Computed values

Crystal  Space group  Theory  Result
rhombohedral SrCu2In intermetallic  R-3m, #166  r2SCAN  first-neighbor distance r(Cu–In) 2.61 Å; first-neighbor distance r(Sr–Cu) 3.03 Å
Ba2Zn2Sb2O  P63/mmc  r2SCAN+rVV10  first-neighbor distance r(Zn–O) 2.02 Å; first-neighbor distance r(Ba–O) 2.64 Å; first-neighbor distance r(Zn–Sb) 2.74 Å; first-neighbor distance r(Ba–Sb) 3.49 Å
monoclinic Gd4Ni11In20 intermetallic  C2/m, #12  r2SCAN  shortest Ni–Ni bond length 2.59 Å; first-neighbor distance r(Ni–In) 2.61 Å; first-neighbor distance r(Gd–Ni) 3.12 Å; first-neighbor distance r(Gd–In) 3.14 Å
Ba3In4  Immm  r2SCAN  shortest In–In bond length 2.87 Å; first-neighbor distance r(Ba–In) 3.64 Å
monoclinic Ni5Rh2Cu2 intermetallic  C2/m, #12  r2SCAN  first-neighbor distance r(Ni–Cu) 2.46 Å; first-neighbor distance r(Ni–Rh) 2.51 Å
cubic ScFe4Ru intermetallic  F-43m, #216  r2SCAN  shortest Fe–Fe bond length 2.43 Å; first-neighbor distance r(Fe–Ru) 2.86 Å; first-neighbor distance r(Sc–Fe) 2.86 Å
orthorhombic CoPuGeH2  Cmcm, #63  r2SCAN  first-neighbor distance r(Co–H) 1.63 Å; first-neighbor distance r(Pu–H) 2.29 Å; first-neighbor distance r(Co–Ge) 2.51 Å
C15H10O6Zn  P2/c  r2SCAN+rVV10  first-neighbor distance r(H–O) 0.99 Å; first-neighbor distance r(H–C) 1.08 Å; first-neighbor distance r(C–O) 1.23 Å; shortest C–C bond length 1.38 Å; first-neighbor distance r(Zn–O) 1.96 Å
orthorhombic Ca2NiAu intermetallic  Amm2, #38  r2SCAN  first-neighbor distance r(Ni–Au) 2.55 Å; first-neighbor distance r(Ca–Ni) 3.03 Å; first-neighbor distance r(Ca–Au) 3.04 Å
orthorhombic EuPdCd intermetallic  Pnma, #62  r2SCAN  first-neighbor distance r(Pd–Cd) 2.83 Å; first-neighbor distance r(Eu–Pd) 3.13 Å
rhombohedral Mg16Al13 intermetallic  R3m, #160  r2SCAN  shortest Al–Al bond length 2.67 Å; first-neighbor distance r(Mg–Al) 2.86 Å; shortest Mg–Mg bond length 3.01 Å
C3H6N7NaO2  C2/c  r2SCAN+rVV10  first-neighbor distance r(O–H) 0.98 Å; first-neighbor distance r(C–H) 1.08 Å; first-neighbor distance r(C–N) 1.30 Å; shortest N–N bond length 1.31 Å; first-neighbor distance r(Na–O) 2.32 Å
triclinic C17H9F4N  P-1, #2  r2SCAN+rVV10  first-neighbor distance r(C–H) 1.08 Å; first-neighbor distance r(C–N) 1.31 Å; first-neighbor distance r(C–F) 1.33 Å; shortest C–C bond length 1.38 Å
VPd4Au  Pmmm  r2SCAN  shortest Pd–Pd bond length 2.63 Å; first-neighbor distance r(V–Pd) 2.67 Å; shortest Au–Au bond length 2.79 Å
Th2TiN4  Cmce  r2SCAN  first-neighbor distance r(Ti–N) 1.99 Å; first-neighbor distance r(Th–N) 2.33 Å
tetragonal titanium gallium aluminum germanide Ti4Ga2AlGe5  I-4m2, #119  r2SCAN  first-neighbor distance r(Ga–Ge) 2.54 Å; first-neighbor distance r(Al–Ge) 2.62 Å; shortest Ge–Ge bond length 2.62 Å; first-neighbor distance r(Ti–Ga) 2.64 Å; first-neighbor distance r(Ti–Ge) 2.72 Å
monoclinic Cu2Ag5 intermetallic  C2/m, #12  r2SCAN  shortest Cu–Cu bond length 2.47 Å; first-neighbor distance r(Cu–Ag) 2.67 Å; shortest Ag–Ag bond length 2.86 Å
Cs3MoF8  Cmc21  r2SCAN+U  first-neighbor distance r(Mo–F) 1.94 Å; first-neighbor distance r(Cs–F) 2.97 Å
cubic nickel gallium antimonide NiGaSb  F-43m, #216  r2SCAN  first-neighbor distance r(Ni–Ga) 2.58 Å; first-neighbor distance r(Ni–Sb) 2.58 Å
orthorhombic strontium neodymium copper selenide SrNdCuSe3  Cmcm, #63  r2SCAN+rVV10  first-neighbor distance r(Cu–Se) 2.45 Å; first-neighbor distance r(Nd–Se) 2.92 Å; first-neighbor distance r(Sr–Se) 3.10 Å
orthorhombic ScAgBaSeS2  Cmcm, #63  r2SCAN  first-neighbor distance r(Ag–S) 2.46 Å; first-neighbor distance r(Ag–Se) 2.59 Å; first-neighbor distance r(Sc–S) 2.71 Å; first-neighbor distance r(Ba–Se) 3.18 Å
rhombohedral CaPtAl2 intermetallic  R3m, #160  r2SCAN  first-neighbor distance r(Pt–Al) 2.51 Å; first-neighbor distance r(Ca–Pt) 2.95 Å
orthorhombic yttrium platinum silicide YPtSi  Pnma, #62  r2SCAN  first-neighbor distance r(Pt–Si) 2.50 Å; first-neighbor distance r(Y–Si) 2.97 Å
trigonal cesium lead erbium chloride CsPbErCl6  P312, #149  r2SCAN+rVV10  first-neighbor distance r(Er–Cl) 2.61 Å; first-neighbor distance r(Pb–Cl) 2.88 Å; first-neighbor distance r(Cs–Cl) 3.43 Å